C-for-Si substitution in the near-interface region of SiO$_{2}$ on polar-oriented 4H-SiC, 3.8 Å into the 4H-SiC from interface 2, the C face, (000-1), of 4H-SiC against SiO2, at a site bonded to 4 C by DFT-HSE06 (remark: one site in one model; one charge is only metastable; its depth differs with its charge; this method missed its lab check) -> E$_{t}$ − E$_{v}$ (+1/0), 4H-SiC -0.30 eV, energy of the 4H-SiC CBM above the +1/0 transition level 3.44 eV, (+1/0) charge transition level above the a-SiO$_{2}$ VBM 2.10 eV, E$_{c}$ − E(+1/0), amorphous SiO$_{2}$ 5.37 eV